DFT results

We ran harmonic transition-state theory on r²SCAN+rVV10//rev-vdW-DF2 on the reaction Rh(cyclo[CCH2CH2CHCHCH2CH2CH])(acac)* → Rh(acac)* + cyclo[CCH2CH2CHCHCH2CH2CH]* on Rh(211) (acac: acetylacetonate) (remark: the same calculation in rev-vdW-DF2 missed its lab check on barriers; the barrier may be far too high, as the path may not begin at the reactant's lowest pose; DFT didn't follow the whole path; the slab's lower magnetic state isn't used) and found that its log10 of the forward rate coefficient in s⁻¹ at 200 °C is 3.5, its log10 of the forward rate coefficient in s⁻¹ at 300 °C is 5.5, its log10 of the forward rate coefficient in s⁻¹ at 400 °C is 6.9 and its log10 of the site-normalized backward rate constant in s⁻¹ at unit coverages, 300 °C is 1.9.